Calculated properties

Sr2TiNbO6 (space group No. 123) / WC / density of electronic states g(E) within roughly 0.2 eV on either side of the Fermi level: 0.194 states/eV per atom